Computed values

## hexagonal lanthanum oxide [P-3m1, No. 164], silicon–oxygen complex (Si_{La}–O_{i}), charge 0, spin 1/2, about C1 symmetry, nucleus: Si with 4 O at 1.65 to 1.66 Å, part of the defect, 3.07 Å from the atom with the most spin
PBEsol on HSE06 geometries results
remark: this charge is never the stable one
net spin on the atom (in its Voronoi cell): 0.001 electrons